| compound | symmetry | case | theory | cell volume per atom [A^3/atom] |
|---|---|---|---|---|
| GeSi2O6 | C2 | +0.75% biaxial strain in the (001) plane | PBE | 13.8 |